Computed values

Ag2 Ba2 C1 Te1 [No. 187] was studied in LAK (remark: doubtful: it includes the strain energy of another functional's geometry), where its enthalpy of formation equals 0.03 eV per atom.
Within DFT-r2SCAN, silver palladium germanide (Ag2PdGe) [No. 156] (external pressure of 5 GPa) (remark: doubtful: the k-mesh, or the interpolation on it, may be too coarse) is found to have a mean density of states in a window of roughly ±0.2 eV centred on EF of 0.326 states/eV per atom and a Fermi velocity averaged over the Fermi surface of 7.242 10⁵ m/s.
Within DFT-PBEsol, Al1 B1 Ga2 P4 [No. 6] (-3% (001) biaxial strain) is found to have a strain energy per atom of 22.83 meV per atom and an average in-plane stress (σxx + σyy)/2 (tensile > 0) of -7.051 GPa.
Within PBE+D3, Ge3 N8 Si3 [No. 6] is found to have a hole effective mass mh* harmonically averaged over directions of 1.171 m₀.
Within DFT-PBE, In4Te3S [Cmmm] (+1.6% biaxial strain in the (001) plane, other dimensions held) (remark: doubtful: the gap is so narrow that the bands may be inverted) is found to have a conduction-band effective mass of 0.37 m₀.
O8 Si1 Sn1 Zn4 [No. 82] (with the lattice vectors of Zn4GeSiO8) was studied in HSE06@PBE, where its calculated band-gap energy equals 3.82 eV.
HfCoNiSi2 [I-4m2] was studied in DFT-PBEsol, where its mean density of states in a window of roughly ±0.2 eV centred on EF equals 0.692 states/eV per atom, its electron spin polarization in an energy window around EF equals 5.25 % and its largest on-site spin moment equals 0.289 μB.
La2FeTiO6 [Fm-3m] was studied in DFT-PBEsol, where its volume per atom equals 11.9 Å3/atom.